First-principles data

Crystal	Space group	Functional	Theoretical band gap [eV]	measured
CdAl2S4 (cadmium aluminum sulfide)	#63	HSE06	3.5	CdAl2S4 (tetragonal, I-4): band gap 4.2 eV (approximate)
Cl2LiNY2	#194	PBEsol	0.0	-